Simulation summary

When rhombohedral In2Se2S (R-3m) is calculated with r2SCAN+rVV10, the theoretical density is 5.70 g/cm3, the E_hull (compound itself excluded from the hull) is 34 meV/atom and the atomization energy per atom is 3.43 eV/atom.